DFT (PBEsol) predicts that Sc2Al3BN6 (space group P3m1, #156) has a m_e* of 0.68 m0.
LAK predicts that LaSi2TaO8 (space group I-4, #82) (remark: doubtful) has a m_e* of 4.38 m0.
r2SCAN+D3(BJ) predicts that SnGeSi2O8 (space group P3, #143) (under 6 GPa pressure) has a m_e* of 0.55 m0.
r2SCAN meta-GGA gives YSc2InN4 (space group P2/m, #10) a m_e* of 0.33 m0.
AM05 predicts that matlockite (PbFCl) (space group P4/nmm, #129) (under 4 GPa pressure) has a m_e* of 0.40 m0.
rev-vdW-DF2 gives PbHgSSe (space group P63mc) (remark: doubtful) a m_e* of 0.10 m0.
PBE+D3(BJ) gives HfZrSn2S8 (space group P3m1) a m_e* of 0.63 m0.
PBEsol+D3(BJ) gives cubic potassium cadmium trifluoride a m_e* of 0.45 m0.